Calculated properties

[PBE0-D3(BJ)//ωB97X-D3(BJ)] the gas-phase dissociative electron attachment e⁻ + ZnCl2(NCMe) → ZnCl2⁻ + MeCN, NCMe: acetonitrile (remark: not checked against measurements): 0 K thermochemical threshold energy = -0.52 eV
[r²SCAN+rVV10] Pca2₁ HfO2 with 6.25% Al on cation sites, compensated by vacancies on 1.56% of O sites, (001) epitaxial film, -3% biaxial strain, alloy modeled by one Hf30Al2O63 SQS, polarization reversal of 32 formula units along the lowest path found without constraints (remark: not checked against measurements; the path passes a structure below both polar states): switching barrier Eb = 36.6 meV per formula unit
[HSE06 on r²SCAN geometries] ZnO [P63mc], slip by 1/3[-12-10] on (10-10), between atomic planes 1.87 Å apart, with 10×10²⁰ free electrons per cm³ (remark: not checked against measurements): unstable stacking energy, atoms relaxed only perpendicular to the fault plane = 1174 mJ/m²
[LDA on r²SCAN+rVV10 geometries] antipolar o-Hf0.5Zr0.5O2 (011) film (Pbca, freestanding, 8 cation layers thick), indices based on a 10.0 × 5.2 × 5.1 Å unit cell, layered Hf/Zr ordering, bare surfaces (remark: not checked against measurements): γ_surf (mean of both faces) = 1.98 J/m², ΔE_tot w.r.t. the bulk P21/c phase = 589.9 meV per cation, total energy of the corresponding bulk phase relative to the bulk m-phase (P21/c) = 26.8 meV per cation, magnitude of the vacuum potential step across the slab = 0.05 eV
[r²SCAN+rVV10] rearranged model of free-OH-bearing amorphous SiO2 with HCl adsorbed at an areal density of 5.5 nm⁻², 1.45 nm² slab cell (remark: a rebuilt layer, which a real surface needn't reach; one patch of a glass that a learned potential made): VBM of the upper half of the slab vs. vacuum = -7.84 eV, conduction band minimum of the slab's upper half relative to vacuum = -2.16 eV
[scalar-relativistic r²SCAN] free pair of neutral silicon and titanium atoms, lowest of the calculated electronic states: E(HOMO) at a distance of 1.6 Å = -4.03 eV, E(HOMO) at a distance of 1.8 Å = -4.17 eV, E(HOMO) at a distance of 2 Å = -4.13 eV
[optB88-vdW//r²SCAN+rVV10] amorphous Si3N4 with 4.3 NH2 and 4.3 NH per 100 Å² of surface, reaction C6H5S* + H2 → PhSH + H* at a full inhibitor layer of benzenethiol (bound by PhSH + NH2* → C6H5S* + NH3; 3.4 per nm²), in-plane cell area 1.16 nm² (remark: r2SCAN+rVV10 missed its lab check on layers' densities and losses; its edge-sharing tetrahedra may be unusually reactive; one patch of a glass that a learned potential made; the slab has a lower form): activation energy from the adsorbed state = 2.21 eV, ΔE‡ relative to the separated reactants = 2.12 eV, adsorbed-product state energy with respect to the isolated reactants = 0.25 eV, net reaction energy with reactants and products at infinite separation = 1.20 eV, energy required to desorb the gaseous product = 0.95 eV
[r²SCAN+rVV10] ferroelectric Pca2_1 Hf0.5Zr0.5O2(111) film sandwiched between Ru(0001) electrodes under short-circuit conditions, 6 cation planes thick, ordered alloy, hcp Ru strained to fit the film, abrupt single-domain model, polarization counted from cubic fluorite, with Nb in place of all the outermost cations and 1/2 O added for each outermost cation at its top interface, polarized away from the top interface, at the interface that the polarization points toward (remark: not checked against measurements): number of contacts per unit area between film O and electrode Ru atoms = 6.6 per nm², minimum d(O–Ru) across the interface (film O, electrode Ru) = 2.04 angstrom, mean interfacial bond length between film O and electrode Ru = 2.09 angstrom, number of contacts per unit area between film Zr and electrode Ru atoms = 17.7 per nm², minimum d(Zr–Ru) across the interface (film Zr, electrode Ru) = 2.93 angstrom, mean interfacial bond length between film Zr and electrode Ru = 3.39 angstrom
[DFT (r2SCAN)] adatom of silicon on the Si-terminated (001) facet of RhSi in the MnP structure, without reconstruction, thermodynamically most stable termination (remark: not checked against measurements; its lowest form is Si vacancy plus 2 × Si adatom; a lower path may exist; a lower form of the defect may exist; this ideal face wouldn't be stable in equilibrium): Vineyard attempt frequency across [010] = 2.2 THz, size of the imaginary frequency along the reaction coordinate at the transition state, jump across [010] = 2.0 THz
[ωB97M-V/SMD//B3LYP-D4] the aqueous cleavage of the Ge-H bond of GeH(GeH3)2-H (a cluster model of germanium) by water, 1 further explicit water, in pure water, direct path with no adduct (remark: this method missed its lab check): G_rel of the reactant complex (RC) at 25 °C, with the infinitely separated reactants set to zero = 18.2 kJ/mol, Gibbs free energy of activation for Ge–O bond formation, Ge–H bond cleavage and H transfer at 25 °C relative to the separated reactants = 211.9 kJ/mol, G(product complex) − G(separated reactants) at 25 °C = 23.7 kJ/mol
[DFT (r2SCAN)] Cl on the Sc site at the Σ11 (113)[1-10] symmetric tilt grain boundary in L1_2 Al3Sc, most favorable segregation site, 1 solute per 1.11 nm²: d_min(Cl-Sc) at the Cl solute = 2.38 angstrom, d_min(Cl-Al) at the Cl solute = 2.87 angstrom, Bader charge of the Cl solute = -0.96 e, chlorine solute atomic volume from Voronoi analysis = 18.5 Å3
[RPBE] atomic F adsorbed on H-covered Co(0001) (1 ML H in fcc sites), coverage 1.19 per nm², reacted: HF (with H from the surface, unbound) (remark: not checked against measurements; other products may be lower): reactive adsorption energy relative to the gas-phase molecule (negative = exothermic) = -3.48 eV
[HSE06 on r²SCAN geometries] amorphous In-Ga-Zn oxide (In:Ga:Zn = 1:1:4), Ga atom (bonded to 4 O; 3.97 Å from the defect) at an O vacancy (charge 0; the missing O was bonded to 1 In, 1 Ga and 1 Zn; nearest metals Ga at 1.4 Å, Zn at 1.5 Å, In at 2.8 Å, Ga at 3.3 Å and Zn at 3.5 Å) (remark: such values missed their lab check; a learned potential made the glass): ⁷¹Ga quadrupole coupling C_Q (eQV_zz/h) = 13.5 MHz
[PBE0-D3(BJ)//ωB97X-D3(BJ)] the gas-phase dissociative electron attachment e⁻ + IrH(CO)3 → Ir(CO)3 + H⁻ (remark: not checked against measurements): 0 K thermochemical threshold energy = 2.66 eV
[harmonic transition-state theory on rev-vdW-DF2] CHCHCHC* → CHCHC* + CH* on Pt(111) (remark: this method missed its lab check on barriers): base-10 logarithm of the forward reaction rate constant in s⁻¹ at 200 °C = 1.1, base-10 logarithm of the forward reaction rate constant in s⁻¹ at 300 °C = 3.1, base-10 logarithm of the forward reaction rate constant in s⁻¹ at 400 °C = 4.5, 300 °C reverse rate constant per site at unit coverages, log10(k/s⁻¹) = 1.6
[DFT (PBEsol)] wurtzite AlN with Sc on 16.7% of the cation sites, (0001) film at +1% biaxial strain, one quasi-random Al40Sc8N48 cell (remark: not checked against measurements): stiffened longitudinal acoustic velocity along c = 9.31 km/s